Computed values

| formula | space group | functional | volume per atom [Å³ per atom] |
|---|---|---|---|
| LiZn2AlSe4 | I-42m | HISS | 22.7 |